Calculated properties

At the DFT (r2SCAN) level, MgGeN2 (Cm, monoclinic) shows a single-axis rms displacement u_rms (Mg, 0 K) of 0.049 Å, a single-axis rms displacement u_rms (Ge, 0 K) of 0.033 Å and a single-axis rms displacement u_rms (N, 0 K) of 0.050 Å. According to r²SCAN + SOC, holes in the valence band of ZrAs2 (Pnma, orthorhombic) (remark: The undoped crystal's own electrons and holes change the coefficient by 10 μV/K or more up to 10²⁰ per cm³ at 300 K, up to 10²¹ at 600 K and up to 10²¹ at 900 K, and the second set's often at heavier doping and lower temperature too. Those values, of which some even have their sign reversed, hang on the overlap, and on giving electrons and holes the same relaxation time. r2SCAN can close a real gap. HSE06 gives these bands no gap) has a S (600 K, doping 1e+19 cm⁻³) of -13 μV K⁻¹ and a S (600 K, doping 1e+20 cm⁻³) of -9 μV K⁻¹. At the DFT (r2SCAN) level, NiRhIr (C2/m, monoclinic) shows a TC of 124 K, a molecular-field ordering temperature of 177 K and a Weiss temperature of 160 K. At the r²SCAN+rVV10 with HSE06 band edges level, Gd replacing Cd in Cd(CH4N2S)2(SCN)2·2H2O (P-1, triclinic) (in equilibrium with the competing phases the host would decompose into) shows a charge-state +1 formation energy (EF at the VB maximum) of -0.54 eV, a charge-state 0 formation energy (EF at the VB maximum) of 2.52 eV and a charge-state -1 formation energy (EF at the VB maximum) of 4.69 eV.